gas-phase dissociation 4-CF3C6H4NH2 → C6H6N (SMILES Nc1cc[c]cc1) + CF3, parent molecule: 4-(trifluoromethyl)aniline
functional: r2SCAN-D4//ωB97X-D3(BJ)
remark: not checked against measurements
energy required to break the bond at T = 0 K: 4.50 eV

In1 Te1 (Fm3̄m), cell and coordinates from the r²SCAN meta-GGA
functional: PBEsol + Boltzmann transport with a constant mean free path
remark: the same calculation in r2SCAN missed its lab check; without dispersion, so weakly bound layers or chains may lie too far apart
apparent Hall density at T = 295 K based on the magnitude of the average RH: 1.74 ×10²² cm⁻³
Hall-effect mobility at 295 K per nm of carrier mean free path: 3.00 cm²/Vs

α-Al2O3 (R-3c), interstitial O next to interstitial O, charge 0, C2 symmetry, local vibrational mode: the highest of 4 found about its light atoms
functional: HSE06 at r2SCAN's lattice
remark: its lab check passed, but had no case like this; the structure may be metastable in r2SCAN
harmonic frequency: 1362 cm⁻¹

a single Ru adatom on Ta(110) with Ru in a quarter of its top layer
functional: r2SCAN+rVV10
remark: this method missed its lab check on metal adatoms; the added element's arrangement is assumed
Eb of the adatom relative to the free atom (negative = bound): -6.321 eV

pristine cobalt (0001) substrate, Mo atom (in Cl4Mo; bonded to 4 Cl, and to 5 Co of the surface) of reacted MoCl5 (split into Cl4Mo (on Co) and Cl (on Co)), adsorption density 1.19 nm⁻²
functional: PBEsol ΔSCF on r2SCAN+rVV10 geometries
remark: its lab check passed, but had no case like this; its calibration, in a metal, may not carry over; other products may be lower; about the mean of a spin-split line; less sure for a transition metal in a compound
EB(Mo 3d5/2) (EF = 0, calibrated to one experimental line): 228.10 eV

second transition state in the aqueous cleavage of the Si-O bond of Si(OH)3-OSn(OH)3 (a cluster model of a silicate of Sn) by HF, 3 further explicit waters, etchant at 1 mol/L, associative path; at this point: Si-O breaks
functional: B3LYP-D4/C-PCM
internuclear distance of the scissile Si–O bond to the leaving group: 2.284 Å
abs(ν_imag): 139 cm⁻¹

amorphous ternary oxide containing indium and gallium in a mole ratio of 1 to 5, Ga atom (neighbours O at 1.84, 1.86 and 1.90 Å; nearest metal Ga at 2.91 Å; 1.82 Å from the defect) with the most spin in its sphere at an O vacancy (charge +1; the missing O was bonded to 3 Ga; nearest metals Ga at 1.8 Å, Ga at 1.8 Å, Ga at 2.0 Å, Ga at 3.3 Å and Ga at 3.5 Å)
functional: LAK on r2SCAN geometries
remark: a learned potential made the glass; this form is never the stable one in HSE06
l = 0 component of the spin population in the atom's PAW augmentation sphere: 0.115 electrons
p-orbital spin population in the atom's PAW sphere: 0.110 electrons
spin-up minus spin-down d occupation in the atom's PAW sphere: 0.005 electrons

rutile TiO₂ supercell (16 formula units) containing 1 oxygen vacancy and 2 Al substituting for Ti, lowest arrangement found, (110) film at -2% biaxial strain, space group Fmm2, the ideal rutile cell's axes a ≤ b
functional: r2SCAN+rVV10
remark: not checked against measurements; the rutile cell can't hold a distortion that may lower it; for one orientation of the dopants; undoped rutile TiO2 comes out much too soft; includes local shifts around the defects
site-averaged Ti polar displacement δa: 0.007 Å
mean Ti polar displacement along the b axis: 0.007 Å
mean Ti polar displacement ⟨uc⟩: 0.000 Å

AlMe3 adsorbed on W(110), with half a layer of O in threefold hollows (2×1), coverage 0.88 per nm², reacted: split into AlC2H6 (on O) and CH3 (on W), 1 Al-C bond opened
functional: rev-vdW-DF2
remark: not checked against measurements; counts from the monomer, though the vapour can be largely dimers; other products may be lower
adsorption energy with surface reaction, referenced to the gas-phase molecule (exothermic negative): -2.14 eV

amorphous SiO₂ surface with OH at an areal density of 4.1 nm⁻², Si atom (in C2H8NSi; bonded to 2 H and N, and to O of the surface) of the adsorbed product of the step O-SiH(NMe2)2* → O-SiH2(NMe2)* + MeN=CH2 (earlier: SiH(NMe2)3 binds at O-H and loses NMe2 as HNMe2), adsorption density 0.69 nm⁻²
functional: r2SCAN+rVV10
remark: one small patch, and a learned potential made the glass; the surface is metastable, as it has a lower form; the product may have lower forms
Si-H bond distance: 1.48 Å
Si-N bond distance: 1.75 Å
silicon–oxygen bond distance to the surface: 1.63 Å
Δz above the uppermost heavy atom of the adsorbate-free surface: 0.9 Å

decomposition of adsorbed SiClN(CH₃)₂ to adsorbed N(CH₃)₂ and adsorbed SiCl on Ni/Si-terminated NiSi(111)
functional: optB88-vdW//rev-vdW-DF2
remark: the same calculation in rev-vdW-DF2 missed its lab check; the surface itself rearranges; the saddle has no imaginary mode on a rigid slab; the barrier may be too low, as DFT didn't follow the whole path
ETS − EIS, with the adsorbed reactant as initial state: 0.43 eV

hydrogen-passivated silicon (110) surface, reaction Si3H8(g) + H* → SiH3* + Si2H6(g) (exchange with a surface group; the molecule's Si atom gives one of its own H atoms to the leaving group, and takes the surface's) at a surface Si atom, 1.25 nm² supercell
functional: rev-vdW-DF2//r2SCAN+rVV10
remark: not checked against measurements
ΔE‡ (from the adsorbed state): 1.66 eV
transition-state energy relative to the separated reactants: 1.30 eV
barrier for the back reaction of the adsorbed products: 1.67 eV
effective energy barrier including the desorption step (largest climb from any state to any later state): 1.66 eV

Al4 Ca1 (I4/mmm), Fuchs–Sondheimer p = 0, no grain-boundary scattering, averaged over orientations
functional: PBEsol + a Boltzmann size-effect model
remark: not checked against measurements; its bulk resistivity comes from a calculation that missed its lab check
thin-film resistivity at 295 K and 5 nm thickness: 44.8 micro-ohm cm
thin-film resistivity at 295 K and 10 nm thickness: 35.1 micro-ohm cm
thin-film resistivity at 295 K and 20 nm thickness: 30.0 micro-ohm cm
thin-film resistivity at 295 K and 50 nm thickness: 27.1 micro-ohm cm

C1 Ti1 (Fm3̄m), randomly distributed C vacancies, c = 12.0/100 per lattice site, or 24% relative to C sites only
functional: r2SCAN on PBEsol geometries
estimated relative weight of Ti states in the Fermi-level PDOS: 94 %
estimated relative weight of C states in the Fermi-level PDOS: 6 %

a-InGaZnO₄ (cooling rate 270 K/ps), In atom (bonded to 6 O; 3.80 Å from the defect) at interstitial H (charge +1; as a hydroxyl; nearest metals Ga at 2.3 Å, Ga at 2.5 Å, In at 3.2 Å, Ga at 3.4 Å and In at 3.5 Å)
functional: DFT-r2SCAN
remark: such values missed their lab check, which had only other elements; a learned potential made the glass; includes a lasting rearrangement of the glass
quadrupole coupling constant C_Q of ¹¹⁵In: -140 MHz
quadrupolar asymmetry parameter ηQ: 0.44

clean Si-Co-Si trilayer-terminated CoSi₂(111), Cl atom (bonded to Si of the surface) of reacted MoCl5 (split into Cl3Mo (on Co and Si), Cl (on Co and Si) and Cl (on Si)), adsorption density 0.91 nm⁻²
functional: r2SCAN on r2SCAN+rVV10 geometries
remark: other products may be lower
Cl Bader charge (ground state): -0.73 e
Bader charge of Cl with the core hole (hole charge included): -0.06 e
adsorbate's uptake of Bader electrons in response to core ionisation (overstates the charge transfer): 0.46